DFT results

At the r²SCAN level, an O vacancy with extra SH, near the a-SiO2/a-InGaZnO4 interface (1.3 Å deep in a-InGaZnO4, measured from interface 1) (remark: one site in one model; one charge is only metastable; the glass itself may hold the carrier; the passivant doesn't stay bonded at the defect; includes a wider rearrangement of the stack; an unsure charge correction; the same calculation in HSE06 missed its lab check) shows a +6/+5 CTL referenced to the VBM of amorphous InGaZnO4 of -0.33 eV and a +5/+4 CTL referenced to the VBM of amorphous InGaZnO4 of 2.11 eV.
At the HSE level, Zn substituting for Al near the a-Al2O3/a-InGaZnO4 interface (at a depth of 0.9 Å in amorphous Al2O3 from interface 1, 4-fold coordinated by O) (remark: one site in one model; a metastable level; the glass itself may hold the carrier; includes a wider rearrangement of the stack; not converged with the cell's size; this method missed its lab check) shows a 0/-1 CTL referenced to the VBM of amorphous InGaZnO4 of 0.96 eV, a trap depth below the conduction band of amorphous InGaZnO4, 0/-1 transition of 1.66 eV, a 0/-1 CTL referenced to the VBM of amorphous Al2O3 of 0.61 eV and a trap depth below the conduction band of amorphous Al2O3, 0/-1 transition of 4.83 eV.
At the HISS level, Zn substituting for Hf near the a-HfO2/a-InGaZnO4 interface (at a depth of 0.5 Å in amorphous HfO2 from interface 2, 8-fold coordinated by O) (remark: one site in one model; a metastable level in HSE06; involves a charge at which the stack's own anions bond to each other; not converged with the cell's size; the same calculation in HSE06 missed its lab check) shows a 0/-1 CTL referenced to the VBM of amorphous InGaZnO4 of 2.43 eV.